Calculated properties

compound & symmetry & case & theory & remark & result \\
\hline
AgPSe & Pnma & (100) surface, 18.4 Å film & HSE06 & - & density of states within about 0.2 eV of the Fermi energy 0.054 states/eV per atom \\
Y4RuCu3 & - & (110) film, about 7 Å thick, with Mn for the outermost Cu & HSE06 & - & density of states within about 0.2 eV of the Fermi energy 0.588 states/eV per atom; spin polarization around the Fermi energy 0.49 %; maximum spin magnetic moment on a single atom 4.457 μ_B \\
AgZrMg & P4/nmm & - & PBEsol & - & density of states within about 0.2 eV of the Fermi energy 0.398 states/eV per atom \\
CoMoTa2(1 1 0) slab & P4/mmm & 4.5 Å thick & PBEsol & - & density of states within about 0.2 eV of the Fermi energy 0.926 states/eV per atom \\
InCuRhZr & - & slab model of the (110) surface, thickness ~9 Å, Co replacing the outermost Cu atoms & r2SCAN & - & density of states within about 0.2 eV of the Fermi energy 0.709 states/eV per atom \\
GaN & - & slab model of the (110) surface, thickness ~8 Å, Al replacing the outermost Ga atoms & PBEsol & - & density of states within about 0.2 eV of the Fermi energy 0.057 states/eV per atom \\
InCrHf2(1 1 0) slab & P4/mmm & 6.9 Å thick & PBEsol+SOC & - & density of states within about 0.2 eV of the Fermi energy 1.130 states/eV per atom; maximum spin magnetic moment on a single atom 1.569 μ_B; largest single-atom μ_orb (magnitude) 0.088 μ_B \\
Zr3ScY2N6(0 1 0) slab & C2/m & 4.9 Å thick & r2SCAN & - & density of states within about 0.2 eV of the Fermi energy 0.422 states/eV per atom \\
Al3Ag4(1 0 0) slab & Immm & 6.1 Å thick & HSE03 & doubtful & density of states within about 0.2 eV of the Fermi energy 0.352 states/eV per atom \\
Al3Pt(1 0 0) slab & Pnma & 6.8 Å thick & AM05 & - & density of states within about 0.2 eV of the Fermi energy 0.191 states/eV per atom \\
Co & - & slab model of the (0001) surface, thickness ~15 Å, Cu replacing the outermost Co atoms & r2SCAN & - & density of states within about 0.2 eV of the Fermi energy 0.741 states/eV per atom; maximum spin magnetic moment on a single atom 1.984 μ_B \\
Sc2Ge(1 0 0) slab & P4/nmm & 10.1 Å thick & HSE06 & - & density of states within about 0.2 eV of the Fermi energy 0.524 states/eV per atom \\
Au2YbSi2 & - & slab model of the (100) surface, thickness ~11 Å, Ni replacing the outermost Au atoms & PBEsol & doubtful & density of states within about 0.2 eV of the Fermi energy 1.505 states/eV per atom \\
Sc2SiSe & Cmcm & - & LDA & - & density of states within about 0.2 eV of the Fermi energy 0.492 states/eV per atom \\
Sc4CNO2 & I4/mmm & - & MS1 & - & density of states within about 0.2 eV of the Fermi energy 0.177 states/eV per atom \\
CuPt2(0 0 1) slab & I4/mmm & 22.3 Å thick & LDA+SOC & - & density of states within about 0.2 eV of the Fermi energy 1.115 states/eV per atom \\
Ti6CSb2 & Fm-3m & - & r2SCAN+D3(BJ)+SOC & - & density of states within about 0.2 eV of the Fermi energy 0.938 states/eV per atom \\
Al5Sc4Mg(1 1 0) slab & P4/mmm & 6.7 Å thick & LDA & - & density of states within about 0.2 eV of the Fermi energy 0.823 states/eV per atom \\
SrRhZnIn & R3m & (11-20) surface, 6.6 Å film & PBEsol & - & density of states within about 0.2 eV of the Fermi energy 0.617 states/eV per atom \\
HfTaGe & I4/mmm & (001) surface, 14.6 Å film & HSE06 & - & density of states within about 0.2 eV of the Fermi energy 0.335 states/eV per atom \\
Rh2B & Pnnm & - & HISS+SOC & - & density of states within about 0.2 eV of the Fermi energy 0.477 states/eV per atom \\
V2Ti3ZrC6(1 1 0) slab & C2/m & 8.7 Å thick & r2SCAN & - & density of states within about 0.2 eV of the Fermi energy 0.350 states/eV per atom \\
CuAgScY(1 1 0) slab & F-43m & 9.7 Å thick & r2SCAN & - & density of states within about 0.2 eV of the Fermi energy 0.883 states/eV per atom \\
Co2AuSn4 & R-3m & (10-11) surface, 10.7 Å film & HSE06 & - & density of states within about 0.2 eV of the Fermi energy 0.513 states/eV per atom \\
W2VSi6(0 1 0) slab & Immm & 11.7 Å thick & r2SCAN+rVV10 & - & density of states within about 0.2 eV of the Fermi energy 0.571 states/eV per atom \\
Al5CuRh6(0 1 0) slab & Cmmm & 18.8 Å thick & HSE06 & - & density of states within about 0.2 eV of the Fermi energy 0.240 states/eV per atom \\
Ni4PtSc5(1 0 1) slab & P4/mmm & 9.3 Å thick & HSE06 & - & density of states within about 0.2 eV of the Fermi energy 0.527 states/eV per atom \\
CuNiTe(0 0 1) slab & P4/nmm & 17.3 Å thick & HSE03 & - & density of states within about 0.2 eV of the Fermi energy 0.399 states/eV per atom \\
NiIr4 & I4/m & - & r2SCAN & - & density of states within about 0.2 eV of the Fermi energy 1.209 states/eV per atom \\
Sn2Al3PtCa3 & - & slab model of the (10-10) surface, film thickness ~12 Å, plane indexed on the ordered lattice, Li replacing the outermost Ca atoms & mBEEF & - & density of states within about 0.2 eV of the Fermi energy 0.453 states/eV per atom \\
AgPdSc2 & Fm-3m & - & r2SCAN+rVV10+SOC & - & density of states within about 0.2 eV of the Fermi energy 0.687 states/eV per atom; ⟨vF⟩ 5.350 10⁵ m/s \\
ZrY2Sb3(1 1 0) slab & I4/mmm & 12.0 Å thick & r2SCAN+SOC & - & density of states within about 0.2 eV of the Fermi energy 0.331 states/eV per atom \\